{"compound": "Ir on top of AlN(0001)", "method": "r2SCAN", "interface energy [J/m²]": 2.67}
{"compound": "Sb2Se3(100) on top of InGaP2(100) [zincblende (110)]", "method": "r2SCAN+rVV10 with HSE06 band edges", "valence offset (film less substrate) [eV]": -0.37, "conduction offset (film less substrate) [eV]": -0.81}
{"compound": "I-42d CuInSe2(101) on I-42d CdSnP2(101), fit 2", "method": "HSE06", "remark": "this method missed its lab check", "valence offset (film less substrate) [eV]": -0.12, "conduction offset (film less substrate) [eV]": -0.58}
{"compound": "Gd3Si5 on top of ZnSe(001)", "method": "r2SCAN", "interface energy [J/m²]": -0.84}
{"compound": "GaN/In0.125Al0.125Ga0.75N heterojunction, pseudomorphic on GaN(0001)", "method": "HSE06 + SOC", "electron barrier from the first layer into the second [eV]": -0.200, "theoretical first layer's gap [eV]": 3.223, "theoretical second layer's gap [eV]": 2.932}
{"compound": "La(111) on YF3(111) (β-YF3 structure)", "method": "r2SCAN+rVV10 with HSE06 band edges", "electron barrier [eV]": 2.54}
{"compound": "SrSn(010)/Na2S(111) stack", "method": "r2SCAN+rVV10", "shortest distance across [Å]": 3.12, "interface dipole [eV]": 0.97}
{"compound": "cubic ZrO2(110)/BaBiO3(111) stack", "method": "r2SCAN+rVV10", "work of separation [J/m²]": 2.04, "shortest distance across [Å]": 2.01, "interface dipole [eV]": -0.49}
{"compound": "cubic GaN(110) on top of MgF2(100)", "method": "r2SCAN+rVV10 with HSE06 band edges", "valence offset (film less substrate) [eV]": 4.03, "conduction offset (film less substrate) [eV]": -2.60}
{"compound": "In0.8125Ga0.1875As/Al0.375Ga0.625As0.1875Sb0.8125 on InAs(110)", "method": "HSE06 + SOC", "electron barrier from the first layer into the second [eV]": 1.083, "hole barrier from the first layer into the second [eV]": -0.351, "theoretical first layer's gap [eV]": 0.213, "theoretical second layer's gap [eV]": 0.945}
{"compound": "substitutional Ir on the Ni site at the NiSi0.5Ge0.5(010)/Si0.5Ge0.5(001) interface", "system": "1.62×10¹⁴ per cm²", "method": "r2SCAN", "remark": "an idealized interface; this method failed its lab check", "segregation energy (from the interior of NiSi0.5Ge0.5) [eV]": -0.32}
{"compound": "CoGa3(111) contact on SrMg2As2(0001)", "method": "r2SCAN+rVV10 with HSE06 band edges", "remark": "this method failed a lab check: a barrier's change between two metals on one substrate", "electron barrier [eV]": 0.74, "hole barrier [eV]": 1.11}
{"compound": "La0.5Y0.5ScO3/Y0.5Bi0.5ScO3 heterojunction, pseudomorphic on SrTiO3(001)", "method": "a dielectric-dependent hybrid + SOC", "remark": "this method failed a lab check: barrier for electrons", "electron barrier from the first layer into the second [eV]": -1.284}
{"compound": "LuRh2(110)/cubic LaAlO3(110) stack", "method": "r2SCAN+rVV10", "shortest distance across [Å]": 2.14, "interface dipole [eV]": 0.89}
{"compound": "Hf3Si2(100)/Ga2AsP(001) [zincblende (100)] stack", "method": "r2SCAN+rVV10", "shortest distance across [Å]": 2.30, "interface dipole [eV]": -0.91}
{"compound": "cubic CdS(110) on top of InN(11-20)", "method": "r2SCAN+rVV10 with HSE06 band edges", "valence offset (film less substrate) [eV]": -0.25, "conduction offset (film less substrate) [eV]": 1.18}